Within HSE, ordered Cu2Zn0.5Hg0.5SnSe2Te2 [Amm2, #38] (remark: doubtful: it includes the strain energy of another functional's geometry) is found to have an energy of mixing from Cu2HgSnSe2Te2 and Cu2ZnSnSe2Te2 in the Fmm2 structure of 3.794 meV/atom.